Within r2SCAN meta-GGA, hafnium incorporated on the vanadium sublattice in Al1 Nb6 V1 (Pm-3) (1 of 4 replaced) is found to have an a of 5.195 angstrom, a ⟨dNN⟩ (dopant site, 12-fold coordination) of 2.966 angstrom and a per-atom volume change ΔV/V0 of 1.503 %.